DFT results

Cl5SbSr4 (space group Immm) | r2SCAN+rVV10 | formation energy from the elements: -2.5 eV atom⁻¹